Simulation summary

compound  system  functional  remark  maximum depth reached by the incident Cl (zero at the highest slab atom, positive into the slab) [Å]  distance of closest approach between the projectile and any Si atom [Å]  maximum E_recoil over all Si atoms of the slab [eV]
bare Si(100)-p(2×2) surface with asymmetric dimers  one impact of a neutral 5 eV Cl atom, incident along the normal, aimed at a point 0.1 Å from the highest Si atom, on a line that passes 0.10 Å from Si at the top and 1.82 Å from Si 1.4 Å below the top, slab at 0 K  r2SCAN molecular dynamics  one trajectory, not a mean  -0.19  1.60  7.66